Simulation summary

uncovered (110) face of tungsten, surface W atom (bonded to 10 W, and to Cl and Ti of the adsorbate; 0.1 Å above the adsorbate-free surface's top heavy atom; one of 2 alike) beside the adsorbed product of the step TiCl2* → TiCl* + Cl* (earlier: TiCl4 dissociates at its bond to Cl, then the fragment gives Cl to the face), adsorbed at an areal density of 0.88/nm² | PBEsol ΔSCF on r2SCAN+rVV10 geometries (remark: its lab check passed, but had no case like this; the product may have lower forms) | core-level W 4f7/2 binding energy (from the Fermi level, calibrated to one measured line) 31.31 eV | core-level W 4f7/2 binding-energy shift (relative to the substrate's own line) -0.08 eV